Computed values

crystal; symmetry; case; functional; remark; surface energy [J/m²]
(01-12) Zn4Ca2BaON4 surface; R-3m; -; r²SCAN; -; 0.8
Y2NiGeO6; P21/c; (010) surface; r2SCAN+U; -; 1.5
CsHgAlTe3; C2/c; (11-1) surface; r²SCAN; -; 0.2
(101) BF15C2Se surface; P1; -; r2SCAN+D4; -; 0.1
(10-14) ordered PbSe0.5S0.5 surface; R-3m; -; r2SCAN+rVV10; -; 0.4
Tl3AsSe3; R3m; (10-11) surface; r2SCAN+rVV10; -; 0.3
(0001) InLuO3 surface; R-3; -; r²SCAN; -; 1.4
(110) ClF8As surface; C2/c; -; r2SCAN+rVV10; -; 0.1
PKU-5 (Al4B6O15); -; (10-10) surface; r²SCAN; -; 1.3
Zn2Sn2As3P; C2; (31-1) surface; r2SCAN+rVV10; may be polar; 0.9
(11-20) CuRbS surface; P6_3/mmc; -; r²SCAN; -; 0.3
HgGaAlGeAs4; P222; (120) surface; r²SCAN; -; 0.7
Hg2GeSe4; P-42m; (201) surface; r2SCAN+rVV10; -; 0.4
In4Al15BAs20; P1; (102) surface; r2SCAN+rVV10; -; 0.8
(10-2) Ti5Li2N7 surface; C2/m; -; r²SCAN; -; 1.1
(2-1-19) Ta5Ti10C12 surface; R3; -; r²SCAN; -; 2.1
(001) Sn2HgCu5Te4Se4 surface; P-42m; -; r²SCAN; -; 0.4
AlB2-type TiB2; P6/mmm; (10-11) surface; r²SCAN; -; 3.2
ScAlF6; R-3; (11-20) surface; r²SCAN; -; 0.9
(203) Al8Ag4CaSi surface; P4mm; -; r²SCAN; -; 1.1
(511) Cs4Al2O6 surface; C2; -; r²SCAN; -; 0.5
(010) WSn3O6 surface; P-1; -; r²SCAN; -; 0.1
Mn4GeSi3; R3; (10-11) surface; r²SCAN; -; 1.6
(100) InHf6Sb surface; Pm-3; -; r²SCAN; -; 1.7
(10-17) Bi2SnMg4Ca surface; R-3m; -; r²SCAN; -; 0.6
(001) AlCsTe2 surface; C2/c; -; r2SCAN+rVV10; -; 0.2
(20-23) BeSrSi surface; P6_3/mmc; -; r²SCAN; -; 1.1
(310) ScPdTe surface; F-43m; -; r²SCAN; -; 0.3
MgSnSbAs; I212121; (100) surface; r²SCAN; -; 0.6
(001) CuB3SeS3 surface; C2/m; -; r²SCAN; -; 0.3
(100) SnCs2Te4 surface; Pnma; -; r2SCAN+rVV10; -; 0.3
(0001) MoTi2C2O surface; P6_3/mmc; -; GGA-PBEsol; -; 1.7